| Compound | Symmetry | System | Method | Remark | Result |
|---|---|---|---|---|---|
| Ti2Co | No. 227 | bismuth replacing titanium (6-fold site), 1 in every 16 substituted | DFT (r2SCAN) | - | substitution energy E_sub 1.0 eV |
| Ca6SnSiO2 | No. 139 | - | DFT (r2SCAN) | - | atomic volume 22 Å³/atom |
| Ba4Hf3TiO12 | No. 38 | - | DFT (PBEsol) | - | cell parameter a 16.35 Å; unit cell dimension b 5.849 Å; unit-cell parameter c 5.867 Å |
| Au4C6Se3S3 | No. 1 | - | DFT (r2SCAN) | doubtful: it includes the strain energy of another functional's geometry | enthalpy of formation 0.1 eV atom⁻¹ |
| In2Al3P2As3 | No. 5 | - | HISS | - | electron effective mass m* 0.33 m_e |
| ThAsS (100) | No. 129 | 6.0 Å thick | r2SCAN+SOC | - | mean density of states in a window of roughly ±0.2 eV centred on E_F 0.354 states/eV per atom |
| La3Y3PSb5 | No. 1 | - | TM | doubtful: it includes the strain energy of another functional's geometry | ΔE_mix vs. C2/m La6PSb5 and C2/m Y6PSb5 12.26 meV per atom |
| CdSe | No. 225 | antimony replacing cadmium, 1 in every 16 substituted | hybrid DFT (HSE06) | doubtful: it includes the strain energy of another functional's geometry | substitution energy E_sub 0.8 eV |
| Hf2PdCu2 (100) | No. 127 | 13.6 Å thick | vdW-DF | - | workfunction 3.4 eV |
| Cu3In2 (0001) | No. 164 | 16.1 Å thick | r2SCAN+rVV10 | - | mean density of states in a window of roughly ±0.2 eV centred on E_F 0.333 states/eV per atom |
| Cd3Hg2S3Se2 | No. 5 | thallium replacing mercury, 1 in every 6 substituted | hybrid DFT (HSE06) | - | theoretical energy gap between occupied and unoccupied states 0.000 eV |
| Hf3S5Se | No. 8 | - | r2SCAN+rVV10 | - | hole effective mass (harmonic mean over directions) 0.349 m_e |